DFT results

optB88-vdW//r2SCAN+rVV10 predicts that the reaction N-H* + SiPh(OMe)3 → N-SiPh(OMe)2* + MeOH (SiPh(OMe)3 = trimethoxy(phenyl)silane) on NH$_{2}$/NH-terminated amorphous Si$_{3}$N$_{4}$ (4.3 NH$_{2}$/nm², 4.3 NH/nm²) (1.16 nm² cell) (remark: not checked against measurements; its edge-sharing tetrahedra may be unusually reactive; one patch of a glass that a learned potential made; the slab has a lower form) has a reaction energy (from the separated reactants to the adsorbed products) of -0.77 eV, a reaction energy (from the separated reactants to the separated products) of -0.50 eV and a desorption energy of the gaseous product of 0.27 eV.

transition-state theory on HSE06-D3(BJ)//r2SCAN+rVV10 gives the reaction SiH3CH3(g) + H* → SiH2CH3* + H2(g) (exchange with a surface group; the two bonds swap partners) at a surface Ge atom next to Si on H-saturated Si(001)-(2×1) surface (2.36 nm² cell) (remark: not checked against measurements) a log10 of the rate of crossing the barrier in s⁻¹ (from the gas at 1 Torr, per free site, 400 °C) of -9.9, a log10 of the rate of crossing the barrier in s⁻¹ (from the gas at 1 Torr, per free site, 600 °C) of -6.8, a log10 of the rate of crossing the barrier in s⁻¹ (from the gas at 1 Torr, per free site, 800 °C) of -4.8, a log10 of the rate of crossing the barrier in s⁻¹ (from the gas at 1 Torr, per free site, 1000 °C) of -3.4, a log10 of the rate constant of crossing the barrier in s⁻¹ (from the adsorbed state, 400 °C) of -2.2 and a log10 of the rate constant of crossing the barrier in s⁻¹ (from the adsorbed state, 600 °C) of 1.4.

ωB97X-D3(BJ) predicts that gaseous InF2Cl (name: chlorodifluoroindium) has a zero-point energy of 0.125 eV.

PBEsol + Landauer transport predicts that Co at the Σ27 (115)[1-10] symmetric tilt grain boundary in fcc Cu (substituting for Cu, 3.01 solute atoms per nm²) (remark: the same calculation in r2SCAN missed its lab check on pure metals' clean boundaries; may depend on the cell's size; the solute hardly binds there; the solute's site lies off the boundary plane; the functionals differ widely on the added resistance; what a magnetic solute adds depends strongly on the functional; may not be converged; the boundary changed form in its last relaxation) has a specific resistance of one spin channel alone (spin up) of 0.268 fΩ m² and a specific resistance of one spin channel alone (spin down) of 0.796 fΩ m².

HSE06 + Boltzmann transport with a constant mean free path gives Au$_{7}$K$_{4}$Ge$_{2}$ (R$\bar{3}$m, #166) (r2SCAN structure) (remark: the same calculation in r2SCAN missed its lab check) an apparent carrier density from the size of the mean Hall coefficient at 295 K of 0.493 ×10²² cm⁻³ and a Hall mobility at 295 K per nm of mean free path of 2.76 cm²/(V s).

transition-state theory on optB88-vdW//r2SCAN+rVV10 (no better than guessing on published processes) gives the initial uptake of MoCl5 after the inhibitor trimethoxy(propyl)silane (100 Pa; a full layer wherever it stays) on bare TiN(100) versus amorphous SiO2 with 4.1 OH per nm² (precursor at 10 Pa) (remark: r2SCAN+rVV10 missed its lab check on sticking probabilities; first steps on ideal surfaces, not a film's selectivity; one patch of a glass that a learned potential made; the slab has a lower form; this approach missed its lab check on selectivity; uptake on SiO2 may be too low; uptake on TiN(100) may be too high) a log10 of the uptake rate on TiN(100) over that on SiO2 (250 °C) of 21.3, a log10 of the uptake rate on TiN(100) over that on SiO2 (400 °C) of 17.6 and a log10 of the uptake rate on TiN(100) over that on SiO2 (550 °C) of 1.0.

scalar-relativistic PBE0 predicts that the H + Co system (two neutral atoms in free space) (lowest electronic state found, classical scattering by the repulsive part of the potential, by centre-of-mass energy) (remark: not checked against measurements) has a momentum-transfer cross section (at 100 eV) of 0.725 Å², a momentum-transfer cross section (at 300 eV) of 0.344 Å², a momentum-transfer cross section (at 1000 eV) of 0.122 Å² and a momentum-transfer cross section (at 3000 eV) of 0.0358 Å².

r2SCAN gives an In atom (bonded to 5 O; to 4 O without the defect; 3.80 Å from the defect) at an O vacancy (charge +2; the missing O was bonded to 3 In; nearest metals In at 2.2 Å, In at 2.3 Å, In at 2.6 Å, Ga at 3.3 Å and Zn at 3.7 Å) in amorphous InGaZnO$_{4}$ with a low mass density of 4.75 g cm⁻³ (remark: such values missed their lab check, which had only other elements; a learned potential made the glass; includes a lasting rearrangement of the glass) a quadrupole coupling C_Q of ¹¹⁵In of 161 MHz and a field-gradient asymmetry η of 0.54.